Computed values

formula; method; transition-state F–Si bond length for the bond being broken [angstrom]; modulus of the imaginary harmonic frequency of the transition structure on a rigid slab [cm-1]; Q_ads^TS (Bader, net) [e]; zero-point energy contribution to the forward activation barrier [eV]
SiFI* dissociation to SiI* + F* over the Ru/Si-terminated CsCl-type RuSi(110) slab; rev-vdW-DF2; 2.30; 93; -0.32; -0.02
SiFI(ads) → SiI(ads) + F(ads) on Si-terminated C54-phase TiSi2(111); rev-vdW-DF2; 2.21; 167; -0.75; -0.03